| crystal | case | functional | result |
|---|---|---|---|
| A-La2O3 | Mn_i defect | r²SCAN | distance from the Mn atom to its nearest neighbour, O (charge +5) 1.93 Å; distance from the Mn atom to its nearest neighbour, O (charge +4) 1.79 Å; distance from the Mn atom to its nearest neighbour, O (charge +3) 1.93 Å; distance from the Mn atom to its nearest neighbour, O (charge +2) 2.00 Å; distance from the Mn atom to its nearest neighbour, O (charge +1) 1.95 Å; distance from the Mn atom to its nearest neighbour, O (charge -1) 1.82 Å |
| hafnon (HfSiO4) | Mn_i defect | HSE06 | distance from the Mn atom to its nearest neighbour, O (charge -2) 1.96 Å; distance from the Mn atom to its nearest neighbour, O (charge -3) 2.01 Å |